RPBE ΔSCF on r²SCAN+rVV10 geometries run on adsorbate-free Mo (110) facet, Mo atom (in F4Mo; bonded to 4 F, and to Mo of the surface) of reacted MoF6 (split into F4Mo (on Mo) and 2 × F (on Mo)), coverage 0.89 per nm² (remark: its lab check passed, but had no case like this; other products may be lower; less sure for a transition metal in a compound) finished: core-level Mo 3d5/2 binding energy (from the Fermi level, calibrated to one measured line) = 228.88 eV, core-level Mo 3d5/2 binding-energy shift (relative to the substrate's own line) = 0.98 eV